DFT results

LDA on r2SCAN+rVV10 geometries gives a free-standing (-111) film of 6 cation layers cut from monoclinic (P21/c) HfO2 (with 2 H2O taken up on each face, doped with 1 La for Hf and 1 interstitial H per 44 Å² cell, dopants in the second cation layer) (remark: not checked against measurements) a dopant solution energy (H2O and hexagonal La2O3 consumed, monoclinic HfO2 formed) of 0.498 eV per La.

PBEsol on r2SCAN+rVV10 geometries gives a vacuum-separated ZrO2 (010) slab containing 6 cation planes and constructed from the non-centrosymmetric orthorhombic structure (space group Pca2_1) (polar axis c, 2×1 cell, bare, doped with 1 La for Zr and 1 interstitial H per 54 Å² cell, dopants in the middle layers) (remark: not checked against measurements; the doped film is only metastable) a dopant solution energy (H2O and hexagonal La2O3 consumed, monoclinic ZrO2 formed) of -0.452 eV per La and an unsigned change in vacuum-level step relative to the undoped film of 0.52 eV.

PBEsol on r2SCAN+rVV10 geometries predicts that an isolated TiO2(101) slab of 6 cation layers cleaved from bulk anatase (I41/amd) (2×1 cell, bare, doped with 1 La for Ti and 1 F for O per 39 Å² cell, dopants in the middle layers) (remark: not checked against measurements) has a solution energy (taking up hexagonal La2O3 and HF and giving off rutile TiO2 and H2O) of 0.864 eV per La and an unsigned change in vacuum-level step relative to the undoped film of 0.04 eV.

one-shot HSE06 on r2SCAN+rVV10 orbitals and geometries predicts that a vacuum-separated Hf0.5Zr0.5O2 (111) slab containing 6 cation planes and constructed from the non-centrosymmetric orthorhombic structure (space group Pca2_1) (polar axis c, Hf and Zr in alternate planes, with 1 × (OH⁻ added on the positive face and H⁺ added on the negative face), doped with 1 La for Hf and 1 interstitial H per 45 Å² cell, dopants in the outermost cation layer at the polarization's negative face) (remark: not checked against measurements) has a dopant solution energy (H2O and hexagonal La2O3 consumed, monoclinic HfO2 formed) of -1.742 eV per La.